DFT results

Within DFT (r2SCAN), a Ta atom occupying a Nb lattice site in diniobium trioxide (C2/c) (12.5% Ta) is found to have a density of states within about 0.4 eV of the Fermi level of 0.240 states/eV per atom.
Within DFT (r2SCAN), Pd3Co11 (P3m1) is found to have a density of states within about 0.4 eV of the Fermi level of 0.744 states/eV per atom, a spin polarisation near the Fermi level of -64.00 % and a largest spin moment on one atom of 1.936 μB.
A Zn atom occupying a Ni lattice site in Ga4CuNi (Fmmm) (1 in 4) was studied in GAM, where its density of states within about 0.4 eV of the Fermi level equals 0.385 states/eV per atom.
Ti5Ge3 (P-31m) was studied in hybrid DFT (HSE06), where its density of states within about 0.4 eV of the Fermi level equals 0.429 states/eV per atom.
Within hybrid DFT (HSE06), NbFe2 (Fd-3m) is found to have a density of states within about 0.4 eV of the Fermi level of 0.600 states/eV per atom, a spin polarisation near the Fermi level of 50.32 % and a largest spin moment on one atom of 3.035 μB.
Within GFN1-xTB (tight binding), a B atom occupying a C lattice site in Si5C (P-3m1) (1 in 6) is found to have a density of states within about 0.4 eV of the Fermi level of 0.147 states/eV per atom.
A P atom occupying a C lattice site (next to 3 Ta and 3 W) in Mo2WTaC4 (P3m1) (1 in 16) was studied in DFT (LDA), where its density of states within about 0.4 eV of the Fermi level equals 0.329 states/eV per atom.
A neutral Al vacancy (13-fold site) in CoAl3 (Cmcm) (24-atom cell) was studied in DFT (r2SCAN) (remark: doubtful: a missing or small moment may come from starting with too little spin, or none), where its density of states within about 0.4 eV of the Fermi level equals 0.377 states/eV per atom.
A neutral Ti vacancy defect in ordered Hf0.5Ti0.5As0.5P0.5 (P63mc) (32-atom cell) was studied in HLE17, where its density of states within about 0.4 eV of the Fermi level equals 0.499 states/eV per atom.
A two-dimensional crystal of NiPdTaTe3 was studied in DFT-PBEsol (remark: doubtful), where its density of states within about 0.4 eV of the Fermi level equals 0.457 states/eV per atom.
Within hybrid DFT (HSE06), neutral interstitial C in Pt12Mg3Ge (P4/mmm) (32-atom cell) is found to have a density of states within about 0.4 eV of the Fermi level of 0.426 states/eV per atom.
Within DFT (LDA), RuScK2O6 (Fm-3m) is found to have a density of states within about 0.4 eV of the Fermi level of 0.393 states/eV per atom.
Within optB88-vdW, dipalladium trioxide (Cmmm) is found to have a density of states within about 0.4 eV of the Fermi level of 0.360 states/eV per atom.
Within DFT (LDA), a P atom occupying a vanadium lattice site (site 2 of 3) in V5Ba5O14 (P-3m1) (1 in 5) is found to have a density of states within about 0.4 eV of the Fermi level of 0.245 states/eV per atom, a spin polarisation near the Fermi level of 28.29 %, a net spin moment of the cell of 3.546 μB and a largest spin moment on one atom of 1.448 μB.
Within HSEsol, a neutral Ag vacancy defect in AgSr2Ge2 (C2/m) (30-atom cell) is found to have a density of states within about 0.4 eV of the Fermi level of 0.361 states/eV per atom.
ordered Ni4PdAl2.5Ga0.5 (I4/mmm) was studied in DFT-PBEsol, where its density of states within about 0.4 eV of the Fermi level equals 0.417 states/eV per atom and its energy of mixing from Ni4PdAl3 and Ni4PdGa3 in the P4/mmm structure equals -6.784 meV/atom.
A neutral Pd-on-In antisite in Mg3Pd4In2 (P-3m1) (36-atom cell) was studied in OFR2, where its density of states within about 0.4 eV of the Fermi level equals 0.370 states/eV per atom.
SnAuSr (Cmcm) was studied in DFT (r2SCAN), where its density of states within about 0.4 eV of the Fermi level equals 0.552 states/eV per atom.
Nb4TaSr2CO8 (C2) (far pair) was studied in hybrid DFT (HSE06), where its density of states within about 0.4 eV of the Fermi level equals 0.132 states/eV per atom.
A neutral Fe vacancy in MnFeCo2Ni4 (P4mm) (32-atom cell) was studied in DFT-PBEsol, where its density of states within about 0.4 eV of the Fermi level equals 1.271 states/eV per atom, its spin polarisation near the Fermi level equals -7.32 %, its net spin moment of the cell equals 39.23 μB and its largest spin moment on one atom equals 2.842 μB.
Within DFT-PBEsol, Co6Ir6MoNb3 (Imm2) is found to have a density of states within about 0.4 eV of the Fermi level of 0.798 states/eV per atom, a spin polarisation near the Fermi level of -0.65 %, a largest spin moment on one atom of 0.169 μB and an energy of mixing from Mo2Ir3Co3 and Nb2Ir3Co3 in the P-6m2 structure of -0.428 meV/atom.
Sc2CS (P63/mmc) was studied in MS-B86bl, where its density of states within about 0.4 eV of the Fermi level equals 0.056 states/eV per atom.
A sheet of FePd2O6 was studied in MS-B86bl, where its density of states within about 0.4 eV of the Fermi level equals 0.306 states/eV per atom, its spin polarisation near the Fermi level equals -96.99 % and its largest spin moment on one atom equals 1.789 μB.
Within optB88-vdW, GaGe2Sb (I-42d) is found to have a density of states within about 0.4 eV of the Fermi level of 0.071 states/eV per atom.